Computed values

| compound | symmetry | system | functional | remark | result |
|---|---|---|---|---|---|
| Zn7S4Se3 | R3m | P_Se (site 1 of 3), on 1 of 9 sublattice sites | DFT-PBEsol | - | calculated max. energy gap near EF 1.278 eV; calculated gap between the highest occupied and lowest unoccupied levels 0.000 eV |
| chalcopyrite Ga0.5Al0.5As | I-42d | (110) face, 14.0 Å thick layer | mBEEF | - | calculated energy gap 1.27 eV |
| Pd2Ni3GeSi3 | Amm2 | (010) face, 10.7 Å thick layer | PBEsol+DMFT | - | largest persistent d-electron local moment in the paramagnet 0.041 Bohr magnetons; largest unscreened (instantaneous) d-shell local moment 0.974 Bohr magnetons; quasiparticle mass enhancement 1.102 |
| ordered Sn0.4Ge0.6S0.2Te0.7Se0.1 | Pm | - | optB86b-vdW | - | optical transition energy (median) 1.671 eV; E_mix (ref. Sn2Ge3SSe4 and Sn2Ge3STe4, both R3m) 6.670 meV atom⁻¹ |
| ordered In0.5Ga0.5As0.25Sb0.75 | P3m1 | (11-20) face, 6.6 Å thick layer | hybrid DFT (HSE06) | - | calculated energy gap 1.11 eV |
| AgSn4Se5 | I4/m | (110) surface, 6.5 Å film | DFT-PBEsol | - | E_surf 0.34 J m⁻² |
| Mg2TaPt3 | P4/mmm | (101) face, 11.1 Å thick layer | HISS | doubtful: it includes the strain energy of another functional's geometry | E_surf 1.99 J m⁻² |
| Si4GeSn3 | R3 | - | SCAN | - | density of states within about 0.4 eV of the Fermi energy 0.244 states/eV per atom |
| HfZrCS | P63mc | neutral Zr_i, 32-atom host supercell | MS-PBEl | - | density of states within about 0.4 eV of the Fermi energy 0.305 states/eV per atom |
| ZnAs2 | P21/c | Cd_Zn (site 1 of 2), on 1 of 16 sublattice sites | rev-vdW-DF2 | - | calculated gap between the highest occupied and lowest unoccupied levels 0.154 eV |
| Hf2ZrS2Se4 | - | neutral V_Hf in a sheet, 27-atom host supercell | TASK | doubtful: the cell, or its vacuum, may be too small for this result | electron affinity χ 6.20 eV |
| CuBiO3 | - | film with its surfaces parallel to the (001) planes, ~13 Å thick, indexed on the ordered crystal's axes, outermost Bi replaced by Sb | hybrid DFT (HSE06) | - | electron affinity χ 5.24 eV |